Calculated properties

Compound  Space group  System  Theory  Remark  Result
zirconium nitride  Fm-3m  (110)[1-10] shear at a constant hydrostatic pressure of 8 GPa, other stress components relaxed, stress and strain relative to the hydrostatic state  r²SCAN  -  stiffness of the softest long-wavelength acoustic mode at a shear strain of 10.5% 85.4 GPa
InAs  F-43m  under a constant hydrostatic tension of 2 GPa, in tension along [111], other stresses relaxed, stress and strain counted from the hydrostatic state  r²SCAN  -  minimum eigenvalue of the acoustic tensor at 12.5% tensile strain 13.1 GPa
trimolybdenum silicide  Pm-3n  Cr₃Si-type crystal, [110] tensile test, cell otherwise free to relax  r²SCAN  -  minimum eigenvalue of the acoustic tensor at 12.5% tensile strain 54.6 GPa; minimum eigenvalue of the acoustic tensor at 17.5% tensile strain 29.9 GPa
zirconia  Pca2₁  polar orthorhombic, shortest axis b and longest a, tensile loading along [100] with the other five stress components relaxed  r²SCAN  -  minimum eigenvalue of the acoustic tensor at 4.4% tensile strain 41.0 GPa
zirconium disilicide  Cmcm  C49 structure with c < a < b, shearing of (010) planes toward [100], other stresses fully relaxed  r²SCAN  -  stiffness of the softest long-wavelength acoustic mode at a shear strain of 17.5% 19.5 GPa
NiGe  Pnma  MnP-type structure, axes b < a < c, in shear on (010) along [001], other stresses relaxed  r²SCAN  -  stiffness of the softest long-wavelength acoustic mode at a shear strain of 8.8% 7.4 GPa
cobalt aluminide  Pm-3m  hydrostatic tensile loading  r²SCAN  run without spin, though a magnetic state lies lower at the highest stress  ρv² of the softest acoustic branch in the long-wave limit (mean linear strain ε = 12%) 28.3 GPa